HfTi3CN3 (R3m, no. 160) ((0001) plane strained biaxially by +1.5%) was studied in DFT-r2SCAN, where its cell length a equals 3.119 Å, its c equals 29.72 Å, its ρ equals 7.485 g/cm³, its average nearest-neighbour interatomic distance equals 2.168 Å, its shortest N–neighbor distance in the first coordination shell equals 2.138 Å and its maximum first-shell N–neighbour separation r_max equals 2.226 Å. δ′-NbN (P63/mmc) was studied in DFT-PBEsol, where its cell length a equals 2.958 Å, its c equals 5.504 Å, its ρ equals 8.516 g/cm³, its average nearest-neighbour interatomic distance equals 2.193 Å and its minimum distance from Nb to any other atom equals 2.193 Å. Experimentally, it has a = 2.968, c = 5.535 Å (δ', anti-NiAs type, nominal formula, NbNx). Experimentally, NbN (fcc, Fm-3m) has a density of 8.47 g/cm³. hcp Ru (P63/mmc) (at 12 GPa) was studied in DFT-PBEsol, where its cell length a equals 2.662 Å, its c equals 4.202 Å, its ρ equals 13.01 g/cm³, its average nearest-neighbour interatomic distance equals 2.603 Å, its shortest Ru–neighbor distance in the first coordination shell equals 2.603 Å and its maximum first-shell Ru–neighbour separation r_max equals 2.662 Å. In the lab, Ru (hcp, P63/mmc) at ambient pressure shows a density of 12.41 g/cm³ (298 K, uncertain). In the lab, Ru (hexagonal, P63/mmc) at ambient pressure shows a = 2.71, c = 4.28 Å. Within DFT-r2SCAN, TaNbAsP (Cm) (-2.4% uniaxial strain along [010]) is found to have a cell length a of 12.18 Å, a lattice constant b of 3.311 Å, a c of 10.25 Å, a ρ of 9.544 g/cm³, an average nearest-neighbour interatomic distance of 2.551 Å and a shortest P–neighbor distance in the first coordination shell of 2.526 Å.